Q: What does GGA-PBEsol give for the point defect Si_Bi in monoclinic AlBi2ScO6 in #14 (substitution level 1/8) (remark: doubtful: differences from other cells or methods may come from unequal k-meshes, smearings or other settings)?
A: The maximum spin magnetic moment on a single atom is 0.173 μ_B.

Task: estimate the r²SCAN result for monoclinic FeCaO2Cl in #12.
Answer: maximum spin magnetic moment on a single atom 4.089 μ_B

Q: What does r²SCAN give for a monoclinic Mn3Cd2O8(110) slab in #12 (5.0 Å thick film) (remark: not the ground state)?
A: The maximum spin magnetic moment on a single atom is 2.724 μ_B.

Task: estimate the HISS result for a monoclinic AmI2(001) slab in #14 (7.6 Å thick film).
Answer: maximum spin magnetic moment on a single atom 6.727 μ_B

Q: What does r²SCAN give for orthorhombic Cu3SrO4 in #65?
A: The maximum spin magnetic moment on a single atom is 0.573 μ_B.

Task: estimate the HLE17 result for a neutral O vacancy (site 3 of 5) in ScAgH4Cr2O10 in P-1 (36-atom cell) (remark: doubtful: differences from other cells or methods may come from unequal k-meshes, smearings or other settings).
Answer: maximum spin magnetic moment on a single atom 1.266 μ_B

Task: estimate the DFT-LDA result for tetragonal VTa2O6 in #136 (remark: not the ground state; doubtful: the moment doesn't fit the electron count, so bands are partly filled on this k-mesh).
Answer: maximum spin magnetic moment on a single atom 2.178 μ_B

Q: What does r²SCAN give for a trigonal InMnCsCl6(11-20) slab in #149 (13.1 Å thick film)?
A: The maximum spin magnetic moment on a single atom is 4.568 μ_B.

Task: estimate the r²SCAN result for BaSrMnO4 in I4mm.
Answer: maximum spin magnetic moment on a single atom 2.579 μ_B

Q: What does r²SCAN give for a thin film exposing the (10-10) face of CoKCl3 (roughly 12 angstroms thick, using the ordered phase's crystallographic axes)?
A: The maximum spin magnetic moment on a single atom is 2.612 μ_B.

Q: What does DFT-LDA give for U3Pd3Sb4 in I-43d?
A: The maximum spin magnetic moment on a single atom is 1.904 μ_B.

Task: estimate the HSE12s result for the (100) surface of Fe2TlSe2 in I4/mmm (7.2 Å film).
Answer: maximum spin magnetic moment on a single atom 3.334 μ_B

Q: What does r²SCAN+rVV10 give for trigonal FeZn11Mg4Se8Te8 in #156?
A: The maximum spin magnetic moment on a single atom is 3.384 μ_B.

Task: estimate the PBEsol+SOC result for a thin film exposing the (0001) face of NiLi2O2 (about 10 Å thick, with silver in place of the outermost lithium).
Answer: maximum spin magnetic moment on a single atom 1.225 μ_B and maximum magnitude of the site-projected orbital moment 0.100 μ_B

Task: estimate the optPBE-vdW result for the (10-10) surface of RbNiBr3 in P63/mmc (12.5 Å film) (remark: not the ground state).
Answer: maximum spin magnetic moment on a single atom 1.377 μ_B

Q: What does r²SCAN+rVV10 give for a tetragonal HfFe2F8(110) slab in #121 (7.0 Å thick film)?
A: The maximum spin magnetic moment on a single atom is 3.540 μ_B.

Q: What does PBEsol+SOC give for monoclinic Gd2SCl4 in #15 (remark: doubtful)?
A: The maximum spin magnetic moment on a single atom is 6.740 μ_B and the maximum magnitude of the site-projected orbital moment is 0.025 μ_B.

Task: estimate the r²SCAN result for cubic MnY2Se4 in #227.
Answer: maximum spin magnetic moment on a single atom 4.389 μ_B

Q: What does HSE give for monoclinic Nb2FeTe6 in #12?
A: The maximum spin magnetic moment on a single atom is 3.078 μ_B.

Q: What does r²SCAN give for a monoclinic FeMgF4(001) slab in #15 (7.1 Å thick film)?
A: The maximum spin magnetic moment on a single atom is 3.496 μ_B.

Task: estimate the HSE result for rhombohedral VBaF6 in #166.
Answer: maximum spin magnetic moment on a single atom 0.837 μ_B

Task: estimate the HSE12s result for the point defect Fe_Ru in hcp Ru (substitution level 1/36).
Answer: maximum spin magnetic moment on a single atom 3.749 μ_B

Task: estimate the RS-DDH result for LaCrCl3F3 in Fmm2.
Answer: maximum spin magnetic moment on a single atom 2.588 μ_B

Q: What does TASK give for Bi substituting for Pb in SrPbSe2 in P4/mmm (1 in 8)?
A: The maximum spin magnetic moment on a single atom is 0.340 μ_B.